Relaxed structures from a DFT study of the reaction Zr-O-H* + TiCl4 → Zr-O-TiCl3* + HCl (next cycle's ligand exchange; following O-H* + ZrCl4 → O-ZrCl3* + HCl and then O-ZrCl3* + H2O → O-ZrCl2(OH)* + HCl and then O-ZrCl2(OH)* + H2O → O-ZrCl(OH)2* + HCl and then O-ZrCl(OH)2* + H2O → O-Zr(OH)3* + HCl; the grafted Zr is bonded to one O and one OH of the surface) on α-cristobalite SiO2(101) with 4.9 single silanols per nm²

They can include metastable forms, forms that only their symmetry keeps from distorting, and reference structures, such as a clean host or a free molecule. Many lattices were held, and may come from another functional. Learned potentials proposed many of the starting structures, and made any amorphous part.

A slab (4 Cl, 18 H, 67 O, 32 Si, 1 Ti and 1 Zr atoms), relaxed in r2SCAN+rVV10 with the first 40 atoms held:
123
Lattice="12.8567 0 0 -2.0524 12.6918 0 0 0 27.5" pbc="T T F"
H 7.08 2.814 6
H 3.353 5.987 6
H -0.375 9.16 6
H 8.755 12.333 6
H 1.73 0.184 6.474
H 10.859 3.357 6.474
H 7.132 6.53 6.474
H 3.405 9.703 6.474
O 5.86 1.102 7.332
O 2.133 4.275 7.332
O 11.262 7.448 7.332
O 7.535 10.621 7.332
Si 6.589 2.542 7.355
Si 2.862 5.715 7.355
Si -0.866 8.888 7.355
Si 8.264 12.061 7.355
Si 2.254 0.294 7.843
O 9.266 0.518 7.774
Si 11.383 3.467 7.843
O 5.539 3.691 7.774
Si 7.656 6.64 7.843
O 1.812 6.864 7.774
Si 3.929 9.813 7.843
O 10.942 10.037 7.774
O 0 2.816 7.898
O 9.129 5.989 7.898
O 5.402 9.162 7.898
O 1.675 12.335 7.898
Si 5.232 0.017 8.345
O 2.383 1.84 8.29
Si 1.505 3.19 8.345
O 11.512 5.013 8.29
Si 10.634 6.363 8.345
O 7.785 8.186 8.29
Si 6.907 9.536 8.345
O 4.058 11.358 8.29
O 7.806 2.577 8.414
O 4.078 5.75 8.414
O 0.351 8.923 8.414
O 9.48 12.096 8.414
Si 1.649 8.064 8.845
Si 9.109 1.72 8.85
O 10.409 2.677 8.867
Si 5.377 4.891 8.854
O 6.68 5.846 8.866
O 2.952 9.021 8.868
Si 10.781 11.238 8.851
O -0.773 12.194 8.865
O 5.25 0.669 9.826
O 1.531 3.842 9.819
O 10.634 7.003 9.827
O 6.927 10.169 9.831
O 8.941 1.131 10.349
O 5.174 4.306 10.346
O 1.444 7.459 10.328
O 10.594 10.652 10.343
O 0.095 2.18 11.244
O 1.763 11.674 11.21
Si 4.574 0.412 11.264
Si 0.877 3.599 11.27
O 9.225 5.361 11.305
Si 10.001 6.783 11.296
O 5.52 8.481 11.267
Si 6.299 9.896 11.288
O -0.136 4.805 11.619
O 5.258 11.098 11.635
O 3.568 1.603 11.657
O 8.993 7.995 11.65
Si 1.96 7.653 11.845
Si 9.454 1.361 11.87
Si 5.689 4.498 11.872
Si -1.752 10.87 11.866
O 10.914 0.737 12.134
O 7.157 3.86 12.059
O 3.431 7.033 12.063
O -0.286 10.225 12.084
O 9.551 2.921 12.242
O 2.091 9.223 12.221
O -1.599 12.44 12.211
O 5.818 6.06 12.255
Si 1.258 10.608 12.327
O 5.755 0.402 12.386
Si 12.467 1.116 12.374
O 2.047 3.618 12.384
Si 8.681 4.28 12.39
O 11.195 6.812 12.385
Si 4.97 7.426 12.38
O 7.456 9.959 12.409
Si 5.062 12.296 12.685
O 8.392 0.563 12.818
Si 3.354 2.756 12.79
O 4.655 3.714 12.842
Si -0.365 5.931 12.766
O 0.931 6.909 12.845
Si 8.797 9.125 12.806
O 10.061 10.131 12.845
O -0.153 1.759 13.848
O 5.225 8.071 13.838
O 1.591 11.246 13.776
O 8.772 4.876 13.89
H 0.76 1.745 14.173
O 2.967 2.118 14.223
H 9.643 5.098 14.241
O -0.723 5.246 14.192
O 4.726 11.637 14.191
O 8.648 8.494 14.282
H -0.279 4.428 14.439
H 4.485 8.363 14.404
H 7.834 8.019 14.479
H 2.316 8.725 14.632
H 3.586 1.565 14.741
H 5.447 11.215 14.685
O 3.019 9.139 15.154
Zr 2.765 11.337 15.345
O 4.576 0.533 15.852
H 4.845 1.144 16.543
Cl 1.126 7.282 16.636
O 1.623 10.435 16.806
Cl 4.591 10.665 17.015
Ti 2.758 8.675 17.138
Cl 4.472 7.285 17.249
H 1.316 10.834 17.628
Cl 2.425 9.084 19.302

A slab (4 Cl, 18 H, 67 O, 32 Si, 1 Ti and 1 Zr atoms), relaxed in r2SCAN+rVV10 with the first 40 atoms held:
123
Lattice="12.8567 0 0 -2.0524 12.6918 0 0 0 27.5" pbc="T T F"
H 7.08 2.814 6
H 3.353 5.987 6
H -0.375 9.16 6
H 8.755 12.333 6
H 1.73 0.184 6.474
H 10.859 3.357 6.474
H 7.132 6.53 6.474
H 3.405 9.703 6.474
O 5.86 1.102 7.332
O 2.133 4.275 7.332
O 11.262 7.448 7.332
O 7.535 10.621 7.332
Si 6.589 2.542 7.355
Si 2.862 5.715 7.355
Si -0.866 8.888 7.355
Si 8.264 12.061 7.355
Si 2.254 0.294 7.843
O 9.266 0.518 7.774
Si 11.383 3.467 7.843
O 5.539 3.691 7.774
Si 7.656 6.64 7.843
O 1.812 6.864 7.774
Si 3.929 9.813 7.843
O 10.942 10.037 7.774
O 0 2.816 7.898
O 9.129 5.989 7.898
O 5.402 9.162 7.898
O 1.675 12.335 7.898
Si 5.232 0.017 8.345
O 2.383 1.84 8.29
Si 1.505 3.19 8.345
O 11.512 5.013 8.29
Si 10.634 6.363 8.345
O 7.785 8.186 8.29
Si 6.907 9.536 8.345
O 4.058 11.358 8.29
O 7.806 2.577 8.414
O 4.078 5.75 8.414
O 0.351 8.923 8.414
O 9.48 12.096 8.414
Si 9.109 1.721 8.85
Si 1.648 8.062 8.849
Si 10.778 11.238 8.849
O 10.409 2.678 8.867
Si 5.376 4.891 8.853
O 6.681 5.844 8.866
O 2.951 9.019 8.868
O -0.773 12.192 8.866
O 5.263 0.667 9.828
O 1.543 3.837 9.82
O 10.639 7.002 9.829
O 6.935 10.179 9.826
O 5.165 4.304 10.343
O 1.443 7.454 10.335
O 10.562 10.659 10.339
O 8.946 1.138 10.351
O 0.102 2.181 11.246
O 5.522 8.481 11.234
O 1.737 11.689 11.18
Si 4.575 0.409 11.262
Si 0.896 3.593 11.272
O 9.247 5.36 11.322
Si 10.017 6.783 11.302
Si 6.303 9.894 11.279
O -0.107 4.812 11.612
O 5.267 11.096 11.636
O 3.588 1.614 11.656
O 9.009 7.989 11.661
Si 1.976 7.681 11.845
Si 9.456 1.366 11.873
Si 5.69 4.502 11.864
Si 11.089 10.865 11.856
O 7.159 3.858 12.033
O -0.306 10.201 12.026
O 10.918 0.744 12.139
O 3.439 7.049 12.065
O 5.826 6.064 12.237
O 2.097 9.255 12.173
O -1.602 12.433 12.215
O 9.553 2.924 12.256
Si 1.228 10.614 12.288
O 5.745 0.368 12.4
Si 12.473 1.115 12.375
O 2.058 3.61 12.394
Si 8.675 4.28 12.392
O 11.222 6.813 12.384
Si 4.985 7.435 12.365
O 7.456 9.951 12.404
Si 5.069 12.288 12.693
O 8.388 0.57 12.814
Si 3.371 2.755 12.801
O 4.665 3.726 12.846
Si -0.338 5.932 12.758
Si 8.795 9.121 12.812
O 0.953 6.93 12.87
O 10.058 10.129 12.851
O 1.498 11.27 13.737
O -0.141 1.768 13.846
O 5.262 8.081 13.813
O 8.722 4.871 13.896
H 0.77 1.738 14.177
O 2.998 2.111 14.232
O -0.64 5.246 14.197
O 4.762 11.625 14.202
H 9.569 5.151 14.261
O 8.63 8.491 14.287
H -0.324 4.349 14.354
H 4.544 8.48 14.357
H 7.784 8.078 14.498
H 5.462 11.095 14.611
H 3.636 1.571 14.751
H 1.513 7.123 14.931
O 3.388 9.339 15.248
Zr 2.735 11.308 15.246
O 4.676 0.539 15.745
Cl 1.538 7.051 16.226
H 5.1 1.11 16.39
O 1.724 10.377 16.754
Ti 3.342 8.963 17.01
Cl 4.983 7.49 17.177
Cl 4.575 10.951 17.374
H 1.345 10.685 17.585
Cl 2.33 8.616 19.025

A slab (4 Cl, 18 H, 67 O, 32 Si, 1 Ti and 1 Zr atoms), relaxed in r2SCAN+rVV10 with the first 40 atoms held:
123
Lattice="12.8567 0 0 -2.0524 12.6918 0 0 0 27.5" pbc="T T F"
H 7.08 2.814 6
H 3.353 5.987 6
H -0.375 9.16 6
H 8.755 12.333 6
H 1.73 0.184 6.474
H 10.859 3.357 6.474
H 7.132 6.53 6.474
H 3.405 9.703 6.474
O 5.86 1.102 7.332
O 2.133 4.275 7.332
O 11.262 7.448 7.332
O 7.535 10.621 7.332
Si 6.589 2.542 7.355
Si 2.862 5.715 7.355
Si -0.866 8.888 7.355
Si 8.264 12.061 7.355
Si 2.254 0.294 7.843
O 9.266 0.518 7.774
Si 11.383 3.467 7.843
O 5.539 3.691 7.774
Si 7.656 6.64 7.843
O 1.812 6.864 7.774
Si 3.929 9.813 7.843
O 10.942 10.037 7.774
O 0 2.816 7.898
O 9.129 5.989 7.898
O 5.402 9.162 7.898
O 1.675 12.335 7.898
Si 5.232 0.017 8.345
O 2.383 1.84 8.29
Si 1.505 3.19 8.345
O 11.512 5.013 8.29
Si 10.634 6.363 8.345
O 7.785 8.186 8.29
Si 6.907 9.536 8.345
O 4.058 11.358 8.29
O 7.806 2.577 8.414
O 4.078 5.75 8.414
O 0.351 8.923 8.414
O 9.48 12.096 8.414
Si 9.107 1.723 8.85
Si 5.378 4.894 8.849
O 10.41 2.677 8.866
O 6.681 5.848 8.865
Si 1.651 8.062 8.854
O 2.952 9.022 8.866
Si 10.782 11.237 8.86
O -0.775 12.197 8.865
O 5.238 0.667 9.823
O 1.53 3.832 9.821
O 10.655 7.001 9.824
O 6.898 10.181 9.825
O 5.183 4.312 10.343
O 1.466 7.455 10.34
O 8.922 1.169 10.358
O 10.606 10.673 10.366
O 1.71 11.717 11.245
Si 4.551 0.433 11.262
O 0.04 2.215 11.265
Si 0.844 3.623 11.259
O 9.164 5.397 11.279
Si 9.982 6.798 11.271
O 5.467 8.529 11.289
Si 6.249 9.942 11.282
O 3.549 1.654 11.603
O -0.155 4.849 11.566
O 8.989 8.032 11.575
O 5.221 11.152 11.624
Si 9.415 1.394 11.884
Si 5.681 4.533 11.868
Si 1.952 7.686 11.87
Si 11.082 10.88 11.907
O 10.871 0.758 12.139
O 7.143 3.887 12.095
O 3.419 7.064 12.127
O 5.819 6.095 12.238
O 2.068 9.261 12.187
O -0.306 10.268 12.165
O 9.534 2.955 12.282
O -1.665 12.454 12.272
O 5.728 0.448 12.38
Si 12.422 1.139 12.388
O 2.003 3.632 12.388
Si 8.672 4.317 12.39
O 11.146 6.803 12.395
Si 4.962 7.459 12.412
O 7.432 10.004 12.381
Si 1.252 10.643 12.385
Si 3.342 2.8 12.732
Si -0.383 5.945 12.745
Si 5.022 12.328 12.707
O 8.351 0.604 12.821
O 4.622 3.765 12.822
O 0.898 6.926 12.841
Si 8.744 9.125 12.752
O 10.027 10.104 12.861
O 1.622 11.262 13.823
O -0.089 1.738 13.867
O 8.96 4.914 13.878
O 5.286 8.039 13.882
H -0.373 2.638 14.075
O -0.619 5.153 14.15
H 8.628 5.795 14.093
O 3.122 2.105 14.203
O 8.454 8.347 14.151
O 4.747 11.654 14.2
H 2.207 1.832 14.377
H 11.318 5.142 14.445
H 7.513 8.309 14.381
H 4.606 8.555 14.396
H 5.466 11.715 14.847
H 4.254 1.273 15.083
O 3.469 9.311 15.317
Zr 2.744 11.185 15.461
O 4.891 0.717 15.613
H 3.165 8.62 15.915
Cl 8.289 1.686 15.999
Cl 5.58 3.595 15.972
Ti 6.183 1.593 16.682
O 1.425 10.93 16.816
Cl 4.583 11.817 17.217
H 1.128 10.999 17.723
Cl 5.804 1.892 18.826

A slab (4 Cl, 18 H, 67 O, 32 Si, 1 Ti and 1 Zr atoms), relaxed in r2SCAN+rVV10 with the first 40 atoms held:
123
Lattice="12.8567 0 0 -2.0524 12.6918 0 0 0 27.5" pbc="T T F"
H 7.08 2.814 6
H 3.353 5.987 6
H -0.375 9.16 6
H 8.755 12.333 6
H 1.73 0.184 6.474
H 10.859 3.357 6.474
H 7.132 6.53 6.474
H 3.405 9.703 6.474
O 5.86 1.102 7.332
O 2.133 4.275 7.332
O 11.262 7.448 7.332
O 7.535 10.621 7.332
Si 6.589 2.542 7.355
Si 2.862 5.715 7.355
Si -0.866 8.888 7.355
Si 8.264 12.061 7.355
Si 2.254 0.294 7.843
O 9.266 0.518 7.774
Si 11.383 3.467 7.843
O 5.539 3.691 7.774
Si 7.656 6.64 7.843
O 1.812 6.864 7.774
Si 3.929 9.813 7.843
O 10.942 10.037 7.774
O 0 2.816 7.898
O 9.129 5.989 7.898
O 5.402 9.162 7.898
O 1.675 12.335 7.898
Si 5.232 0.017 8.345
O 2.383 1.84 8.29
Si 1.505 3.19 8.345
O 11.512 5.013 8.29
Si 10.634 6.363 8.345
O 7.785 8.186 8.29
Si 6.907 9.536 8.345
O 4.058 11.358 8.29
O 7.806 2.577 8.414
O 4.078 5.75 8.414
O 0.351 8.923 8.414
O 9.48 12.096 8.414
Si 1.649 8.064 8.845
Si 9.108 1.721 8.85
O 10.408 2.677 8.867
Si 5.376 4.891 8.855
O 6.68 5.846 8.866
O 2.952 9.021 8.869
Si 10.781 11.238 8.851
O -0.773 12.194 8.865
O 5.251 0.668 9.826
O 1.537 3.843 9.818
O 10.634 7.003 9.828
O 6.927 10.172 9.829
O 8.94 1.132 10.349
O 5.172 4.307 10.346
O 1.441 7.459 10.328
O 10.596 10.655 10.344
O 0.101 2.176 11.233
O 1.773 11.668 11.213
Si 4.579 0.408 11.265
Si 0.882 3.595 11.267
O 9.23 5.359 11.308
Si 10.006 6.781 11.3
O 5.526 8.476 11.261
Si 6.301 9.893 11.287
O -0.132 4.8 11.613
O 5.257 11.094 11.635
O 3.57 1.596 11.659
O 8.999 7.992 11.659
Si 1.96 7.649 11.844
Si 9.456 1.36 11.869
Si 5.688 4.497 11.873
Si -1.75 10.872 11.867
O 10.918 0.738 12.128
O 7.158 3.859 12.054
O 3.432 7.031 12.056
O -0.283 10.227 12.082
O 9.55 2.919 12.246
O 2.088 9.217 12.226
O -1.597 12.441 12.217
O 5.816 6.058 12.259
Si 1.261 10.605 12.33
O 5.762 0.403 12.385
Si 12.47 1.119 12.368
O 2.05 3.612 12.383
Si 8.681 4.279 12.391
O 11.203 6.808 12.386
Si 4.97 7.426 12.376
O 7.459 9.959 12.406
Si 5.065 12.292 12.686
O 8.398 0.555 12.817
Si 3.356 2.75 12.791
O 4.658 3.709 12.841
Si -0.36 5.921 12.766
O 0.934 6.902 12.847
Si 8.799 9.127 12.809
O 10.064 10.132 12.845
O -0.152 1.776 13.838
O 5.217 8.086 13.83
O 1.592 11.241 13.78
O 8.763 4.875 13.891
H 0.76 1.752 14.169
O 2.968 2.112 14.224
H 9.631 5.1 14.249
O -0.71 5.224 14.187
O 4.727 11.633 14.191
O 8.646 8.508 14.289
H -0.31 4.372 14.394
H 4.471 8.354 14.4
H 7.821 8.057 14.503
H 2.286 8.709 14.618
H 3.585 1.557 14.743
H 5.445 11.205 14.684
O 2.989 9.118 15.145
Zr 2.767 11.321 15.347
O 4.577 0.515 15.858
H 4.84 1.127 16.55
Cl 1.074 7.283 16.664
O 1.63 10.425 16.816
Cl 4.607 10.612 16.989
Ti 2.742 8.643 17.122
Cl 4.435 7.223 17.189
H 1.344 10.823 17.646
Cl 2.464 9.063 19.292

A slab (4 Cl, 18 H, 67 O, 32 Si, 1 Ti and 1 Zr atoms), relaxed in r2SCAN+rVV10 with the first 40 atoms held:
123
Lattice="12.8567 0 0 -2.0524 12.6918 0 0 0 27.5" pbc="T T F"
H 7.08 2.814 6
H 3.353 5.987 6
H -0.375 9.16 6
H 8.755 12.333 6
H 1.73 0.184 6.474
H 10.859 3.357 6.474
H 7.132 6.53 6.474
H 3.405 9.703 6.474
O 5.86 1.102 7.332
O 2.133 4.275 7.332
O 11.262 7.448 7.332
O 7.535 10.621 7.332
Si 6.589 2.542 7.355
Si 2.862 5.715 7.355
Si -0.866 8.888 7.355
Si 8.264 12.061 7.355
Si 2.254 0.294 7.843
O 9.266 0.518 7.774
Si 11.383 3.467 7.843
O 5.539 3.691 7.774
Si 7.656 6.64 7.843
O 1.812 6.864 7.774
Si 3.929 9.813 7.843
O 10.942 10.037 7.774
O 0 2.816 7.898
O 9.129 5.989 7.898
O 5.402 9.162 7.898
O 1.675 12.335 7.898
Si 5.232 0.017 8.345
O 2.383 1.84 8.29
Si 1.505 3.19 8.345
O 11.512 5.013 8.29
Si 10.634 6.363 8.345
O 7.785 8.186 8.29
Si 6.907 9.536 8.345
O 4.058 11.358 8.29
O 7.806 2.577 8.414
O 4.078 5.75 8.414
O 0.351 8.923 8.414
O 9.48 12.096 8.414
Si 9.105 1.72 8.85
Si 5.378 4.894 8.843
O 10.41 2.672 8.868
O 6.681 5.848 8.866
Si 1.651 8.062 8.852
O 2.951 9.023 8.866
Si 10.783 11.238 8.857
O -0.774 12.198 8.865
O 5.225 0.666 9.831
O 1.545 3.833 9.822
O 10.639 6.997 9.831
O 6.926 10.179 9.824
O 8.902 1.144 10.347
O 5.183 4.285 10.324
O 1.464 7.446 10.333
O 10.62 10.674 10.363
O 0.105 2.155 11.225
Si 4.587 0.396 11.285
Si 0.874 3.58 11.261
O 9.242 5.35 11.316
Si 10.013 6.775 11.303
O 5.487 8.519 11.265
Si 6.288 9.919 11.28
O 1.77 11.669 11.256
O -0.152 4.773 11.602
O 5.258 11.129 11.617
O 3.566 1.579 11.709
O 9.006 7.986 11.653
Si 5.722 4.523 11.831
Si 9.435 1.354 11.861
Si 1.982 7.644 11.857
Si -1.738 10.867 11.896
O 7.168 3.845 12.04
O 10.899 0.71 12.053
O 3.454 7.018 12.072
O -0.272 10.24 12.136
O 5.875 6.085 12.17
O 2.105 9.214 12.202
Si 12.432 1.106 12.345
O 9.563 2.909 12.257
O -1.613 12.439 12.281
O 5.777 0.422 12.39
O 2.038 3.598 12.388
Si 8.687 4.268 12.394
O 11.21 6.794 12.392
Si 4.995 7.426 12.37
O 7.461 9.971 12.385
Si 1.286 10.595 12.382
Si 5.066 12.292 12.711
O 8.402 0.559 12.834
Si 3.39 2.797 12.751
O 4.652 3.791 12.803
Si -0.348 5.902 12.756
O 0.945 6.874 12.833
Si 8.786 9.124 12.798
O 10.063 10.114 12.854
O -0.274 1.82 13.809
O 1.641 11.204 13.83
O 8.741 4.862 13.895
O 5.303 7.971 13.852
H -0.479 4.225 14.227
O -0.644 5.175 14.179
O 4.764 11.601 14.193
H 0.516 1.591 14.31
O 3.192 2.168 14.262
H 9.588 5.148 14.257
O 8.585 8.491 14.269
H 7.721 8.092 14.437
H 4.637 8.492 14.372
H 5.521 11.482 14.784
H 4.284 1.132 15.023
H 3.385 2.821 14.959
O 3.545 9.253 15.339
Zr 2.772 11.101 15.454
O 4.886 0.612 15.617
H 3.278 8.571 15.963
Cl 8.083 1.93 16.093
Cl 5.124 3.482 16.293
Ti 6.062 1.496 16.816
O 1.48 10.813 16.823
Cl 4.624 11.794 17.218
H 1.1 10.798 17.7
Cl 5.743 1.674 18.985

A slab (4 Cl, 18 H, 67 O, 32 Si, 1 Ti and 1 Zr atoms), relaxed in r2SCAN+rVV10 with the first 40 atoms held:
123
Lattice="12.8567 0 0 -2.0524 12.6918 0 0 0 27.5" pbc="T T F"
H 7.08 2.814 6
H 3.353 5.987 6
H -0.375 9.16 6
H 8.755 12.333 6
H 1.73 0.184 6.474
H 10.859 3.357 6.474
H 7.132 6.53 6.474
H 3.405 9.703 6.474
O 5.86 1.102 7.332
O 2.133 4.275 7.332
O 11.262 7.448 7.332
O 7.535 10.621 7.332
Si 6.589 2.542 7.355
Si 2.862 5.715 7.355
Si -0.866 8.888 7.355
Si 8.264 12.061 7.355
Si 2.254 0.294 7.843
O 9.266 0.518 7.774
Si 11.383 3.467 7.843
O 5.539 3.691 7.774
Si 7.656 6.64 7.843
O 1.812 6.864 7.774
Si 3.929 9.813 7.843
O 10.942 10.037 7.774
O 0 2.816 7.898
O 9.129 5.989 7.898
O 5.402 9.162 7.898
O 1.675 12.335 7.898
Si 5.232 0.017 8.345
O 2.383 1.84 8.29
Si 1.505 3.19 8.345
O 11.512 5.013 8.29
Si 10.634 6.363 8.345
O 7.785 8.186 8.29
Si 6.907 9.536 8.345
O 4.058 11.358 8.29
O 7.806 2.577 8.414
O 4.078 5.75 8.414
O 0.351 8.923 8.414
O 9.48 12.096 8.414
Si 1.65 8.065 8.844
Si 9.108 1.72 8.851
O 10.408 2.676 8.866
Si 5.377 4.891 8.854
O 6.68 5.847 8.866
O 2.953 9.022 8.869
Si 10.781 11.237 8.85
O -0.774 12.195 8.865
O 5.254 0.67 9.825
O 1.529 3.838 9.822
O 10.635 7.005 9.827
O 6.932 10.174 9.828
O 8.938 1.129 10.349
O 5.173 4.309 10.347
O 1.446 7.458 10.327
O 10.599 10.643 10.339
O 1.759 11.686 11.212
Si 4.578 0.418 11.264
O 0.092 2.193 11.263
Si 0.882 3.607 11.279
O 9.238 5.362 11.315
Si 10.007 6.787 11.299
O 5.532 8.482 11.26
Si 6.307 9.899 11.285
O -0.116 4.825 11.629
O 5.262 11.099 11.628
O 3.579 1.614 11.655
O 8.997 7.996 11.655
Si 1.973 7.665 11.837
Si 9.457 1.357 11.868
Si 5.696 4.503 11.87
Si -1.745 10.868 11.859
O 7.164 3.863 12.05
O 10.916 0.727 12.125
O 3.44 7.036 12.053
O -0.279 10.221 12.081
O 9.555 2.917 12.241
O 2.109 9.236 12.199
O -1.591 12.44 12.19
O 5.827 6.064 12.255
Si 1.263 10.612 12.323
O 5.76 0.401 12.387
Si 12.468 1.109 12.375
O 2.057 3.623 12.389
Si 8.687 4.277 12.391
O 11.206 6.824 12.383
Si 4.978 7.43 12.373
O 7.463 9.966 12.407
Si 5.066 12.293 12.682
O 8.395 0.56 12.819
Si 3.365 2.762 12.792
O 4.665 3.723 12.845
Si -0.35 5.954 12.771
Si 8.802 9.131 12.807
O 10.068 10.135 12.842
O 0.945 6.934 12.85
O 5.222 8.088 13.829
O 1.595 11.238 13.778
O -0.164 1.721 13.862
O 8.767 4.864 13.895
H 0.748 1.717 14.189
O 2.986 2.119 14.226
O -0.712 5.289 14.204
O 4.733 11.625 14.184
H 9.634 5.08 14.259
O 8.652 8.51 14.287
H 4.475 8.346 14.401
H -0.173 4.567 14.539
H 7.83 8.056 14.501
H 3.61 1.567 14.738
H 2.271 8.7 14.653
H 5.456 11.202 14.674
O 2.984 9.116 15.16
Zr 2.777 11.319 15.341
O 4.606 0.515 15.851
H 4.876 1.124 16.543
Cl 1.075 7.31 16.705
O 1.648 10.445 16.831
Cl 4.622 10.615 16.985
Ti 2.756 8.666 17.15
Cl 4.44 7.235 17.215
H 1.37 10.86 17.656
Cl 2.501 9.103 19.318

A slab (3 Cl, 17 H, 67 O, 32 Si, 1 Ti and 1 Zr atoms), relaxed in r2SCAN+rVV10 with the first 40 atoms held:
121
Lattice="12.8567 0 0 -2.0524 12.6918 0 0 0 27.5" pbc="T T F"
H 7.08 2.814 6
H 3.353 5.987 6
H -0.375 9.16 6
H 8.755 12.333 6
H 1.73 0.184 6.474
H 10.859 3.357 6.474
H 7.132 6.53 6.474
H 3.405 9.703 6.474
O 5.86 1.102 7.332
O 2.133 4.275 7.332
O 11.262 7.448 7.332
O 7.535 10.621 7.332
Si 6.589 2.542 7.355
Si 2.862 5.715 7.355
Si -0.866 8.888 7.355
Si 8.264 12.061 7.355
Si 2.254 0.294 7.843
O 9.266 0.518 7.774
Si 11.383 3.467 7.843
O 5.539 3.691 7.774
Si 7.656 6.64 7.843
O 1.812 6.864 7.774
Si 3.929 9.813 7.843
O 10.942 10.037 7.774
O 0 2.816 7.898
O 9.129 5.989 7.898
O 5.402 9.162 7.898
O 1.675 12.335 7.898
Si 5.232 0.017 8.345
O 2.383 1.84 8.29
Si 1.505 3.19 8.345
O 11.512 5.013 8.29
Si 10.634 6.363 8.345
O 7.785 8.186 8.29
Si 6.907 9.536 8.345
O 4.058 11.358 8.29
O 7.806 2.577 8.414
O 4.078 5.75 8.414
O 0.351 8.923 8.414
O 9.48 12.096 8.414
Si 1.649 8.063 8.849
Si 9.108 1.721 8.851
O 10.409 2.676 8.866
Si 5.377 4.892 8.853
O 6.68 5.848 8.865
O 2.952 9.021 8.868
Si 10.782 11.239 8.851
O -0.773 12.195 8.865
O 5.243 0.652 9.834
O 1.538 3.847 9.815
O 10.639 7.013 9.823
O 6.926 10.163 9.833
O 5.181 4.308 10.347
O 1.438 7.453 10.329
O 10.594 10.663 10.347
O 8.936 1.143 10.353
O 0.103 2.169 11.222
Si 4.575 0.422 11.282
Si 0.868 3.596 11.254
O 9.207 5.359 11.258
Si 9.987 6.78 11.281
O 5.463 8.51 11.27
Si 6.279 9.903 11.284
O 1.746 11.696 11.272
O 3.582 1.634 11.65
O -0.164 4.79 11.588
O 8.979 7.991 11.638
O 5.262 11.125 11.624
Si 9.444 1.376 11.875
Si 5.685 4.525 11.873
Si 1.942 7.653 11.853
Si 11.095 10.874 11.874
O 10.908 0.755 12.133
O 7.149 3.885 12.089
O 3.409 7.02 12.067
O -0.301 10.224 12.098
O 5.816 6.089 12.238
O 2.084 9.226 12.198
O -1.614 12.443 12.237
O 9.541 2.937 12.253
O 5.761 0.425 12.4
Si 12.461 1.126 12.366
O 2.028 3.63 12.378
Si 8.681 4.303 12.378
O 11.168 6.788 12.386
Si 4.94 7.438 12.383
O 7.431 9.941 12.416
Si 1.245 10.596 12.361
Si -0.383 5.908 12.745
Si 5.06 12.304 12.697
O 8.39 0.573 12.821
Si 3.349 2.787 12.776
O 4.64 3.758 12.844
O 0.898 6.897 12.831
Si 8.783 9.118 12.796
O 10.036 10.136 12.839
O -0.162 1.811 13.827
O 1.554 11.187 13.833
O 8.817 4.958 13.853
O 5.205 8.033 13.857
H 0.746 1.776 14.167
O 2.975 2.148 14.217
H 9.707 5.142 14.182
O -0.713 5.184 14.163
O 4.747 11.597 14.183
H -0.41 4.275 14.28
O 8.652 8.482 14.274
H 7.902 7.898 14.431
H 4.545 8.546 14.38
H 5.363 10.898 14.451
H 3.66 1.65 14.698
Zr 2.726 11.291 15.389
O 4.985 0.718 15.513
O 3.658 9.498 15.468
Cl 7.706 2.418 15.628
H 3.482 8.89 16.193
Ti 6.113 1.333 16.656
O 1.534 11.084 16.858
Cl 4.75 12.038 17.466
H 1.072 11.152 17.692
Cl 5.083 2.547 18.169
